transition-state theory on optB88-vdW//r2SCAN+rVV10 run on pristine Mo(110), MoO2Br2 adsorbed on a full inhibitor layer of acetylacetone (enol) (bound by Hacac → C5H7O2* + ½ H2; 3.3 per nm²), 1.54 nm² supercell, gas pressure 10 Pa (remark: not checked against measurements; it binds more strongly between the inhibitors; rates may be too high at low temperature; the adsorbed precursor is ionized, so this holds only at about one per cell; with estimated vibrations) finished: log10 of the equilibrium fractional coverage by the intact molecule, ignoring reactions (400 °C) = -7.4
transition-state theory on optB88-vdW//r2SCAN+rVV10 run on bare TiN(100), MoCl5 adsorbed on a full inhibitor layer of 3-hexyne (bound by hexyne → C6H9* + ½ H2; 2.8 per nm²), less one molecule per cell,, 1.78 nm² cell, gas at 10 Pa (remark: not checked against measurements; its electronic state is in doubt; with estimated vibrations) finished: log10 of the equilibrium fractional coverage by the intact molecule, ignoring reactions (400 °C) = 0.0
transition-state theory on r2SCAN+rVV10 run on amorphous HfO2 (6.7 OH nm⁻²) with co-adsorbed MoOCl3 and Cl from MoOCl4 dissociation, H2 adsorbed, 1.19 nm² supercell, gas pressure 10 Pa (remark: not checked against measurements; one patch of a glass that a learned potential made; the precursor's own reaction is doubtful; the reference surface relaxed to a lower form) finished: log10 of the equilibrium fractional coverage by the intact molecule, ignoring reactions (250 °C) = -6.7
transition-state theory on ωB97M-V//r2SCAN+rVV10 run on a-Si3N4 with 4.3 NH2/nm² and 4.3 NH/nm², dimethylbis(methylcyclopentadienyl)hafnium adsorbed on a full inhibitor layer of acetylacetone (enol) (bound by Hacac + NH2* → C5H7O2* + NH3; 3.4 per nm²), less one molecule per cell,, 1.16 nm² supercell, gas pressure 10 Pa (remark: not checked against measurements; one patch of a glass that a learned potential made; the slab has a lower form; with estimated vibrations) finished: log10 of the equilibrium fractional coverage by the intact molecule, ignoring reactions (250 °C) = -5.3
transition-state theory on r2SCAN+rVV10 run on methylated amorphous SiO2 as a model for SiOCH, with 2.8 Si–CH3 nm⁻² and 1.4 OH nm⁻², RuO4 adsorbed on a full inhibitor layer of HCOOH (bound by HCOOH + OH* → CHO2* + H2O; 1.4 per nm²), less one molecule per cell,, 1.45 nm² supercell, gas pressure 10 Pa (remark: not checked against measurements; one patch of a glass that a learned potential made; the slab may have a lower form; with estimated vibrations) finished: log10 of the equilibrium fractional coverage by the intact molecule, ignoring reactions (250 °C) = -6.7
transition-state theory on optB88-vdW//r2SCAN+rVV10 run on amorphous Al2O3 with 7.2 OH/nm², H2 adsorbed on a full inhibitor layer of acetylacetone (enol) (bound by Hacac + OH* → C5H7O2* + H2O; 3.6 per nm²), 1.11 nm² supercell, gas pressure 10 Pa (remark: r2SCAN+rVV10 missed its lab check on layers' densities and losses; one patch of a glass that a learned potential made; the slab has a lower form) finished: log10 of the equilibrium fractional coverage by the intact molecule, ignoring reactions (250 °C) = -7.6
transition-state theory on r2SCAN+rVV10 run on bare Ru(0001), tetrakis(tert-butoxo)hafnium adsorbed on a full inhibitor layer of aniline (bound by aniline → C6H6N* + ½ H2; 1.9 per nm²), 1.57 nm² cell, gas at 10 Pa (remark: not checked against measurements; with estimated vibrations) finished: log10 of the equilibrium fractional coverage by the intact molecule, ignoring reactions (250 °C) = -4.5
transition-state theory on optB88-vdW//r2SCAN+rVV10 run on pristine W(110), bis(ethylbenzene)molybdenum adsorbed on a full inhibitor layer of bis(dimethylamino)dimethylsilane (bound by SiMe2(NMe2)2 → SiC4H12N* + C2H6N*; 1.3 per nm²), 1.48 nm² supercell, gas pressure 10 Pa (remark: not checked against measurements; a structure isn't fully relaxed; with estimated vibrations) finished: log10 of the equilibrium fractional coverage by the intact molecule, ignoring reactions (250 °C) = -6.0
transition-state theory on r2SCAN+rVV10 run on pristine Cu(111), (diisopropylamino)silane adsorbed on a full inhibitor layer of butanethiol (bound by BuSH → C4H9S* + ½ H2; 6.1 per nm²), 1.48 nm² supercell, gas pressure 10 Pa (remark: not checked against measurements; with estimated vibrations) finished: log10 of the equilibrium fractional coverage by the intact molecule, ignoring reactions (250 °C) = -11.0